DFT results

compound, space group, case, functional, remark, result
zinc-blende indium arsenide, #216, "point defect P_In, 1×10²⁰ cm⁻³ of defects in the +2 charge state, neglecting phonon-carrier scattering", HSE06 (partly with r2SCAN force constants) + T-matrix and Boltzmann transport, the same calculation in r2SCAN missed its lab check on dopants that give free carriers; the defect's scattering is probably a little low, phonon thermal conductivity kph at 300 K for a Casimir length of 20 nm 2.75 W/m-K; phonon thermal conductivity kph at 300 K for a Casimir length of 100 nm 5.64 W/m-K; phonon thermal conductivity kph at 300 K for a Casimir length of 1000 nm 11.6 W/m-K
zinc-blende aluminum arsenide, #216, "point defect B_i, 1×10²⁰ cm⁻³ of defects in the +1 charge state, neglecting phonon-carrier scattering", HSE06 (partly with r2SCAN force constants) + T-matrix and Boltzmann transport, "the same calculation in r2SCAN missed its lab check on dopants that give free carriers; the defect's scattering is probably a little low; from a small supercell, whose images affect the defect strongly", lattice thermal conductivity at 300 K with defect scattering from force-constant changes only (defect mass neglected) 32.0 W/m-K
bixbyite In2O3, Ia-3, "Ga on In's site, S6-symmetric In site, charge +2, no free-carrier scattering", PBEsol (partly with r2SCAN force constants) + T-matrix and Boltzmann transport, "the same calculation in r2SCAN missed its lab check on dopants that give free carriers; the defect's scattering is probably a little low; rough, as an atom is too loosely held to be harmonic", 300 K lattice thermal conductivity at a defect density of 1E17 cm-3 12.8 W/m-K; lattice thermal conductivity at 300 K for a defect concentration of 1 × 10¹⁸ cm⁻³ 12.7 W/m-K; 300 K lattice thermal conductivity at a defect density of 1E19 cm-3 12.0 W/m-K; lattice contribution to the thermal conductivity at 300 K with 1 × 10²⁰ defects per cm³ 8.82 W/m-K
beta-silicon nitride, -, "point defect Sc_Si, 1×10²⁰ cm⁻³ of defects in the -1 charge state, neglecting phonon-carrier scattering", PBEsol (partly with r2SCAN force constants) + T-matrix and Boltzmann transport, the same calculation in r2SCAN missed its lab check on dopants that give free carriers; the defect's scattering is probably a little low; this method makes the pure crystal's conductivity far too high, in-plane (⊥ c) lattice thermal conductivity at 300 K 52.8 W/m-K; phonon thermal conductivity parallel to the c-axis at T = 300 K 96.5 W/m-K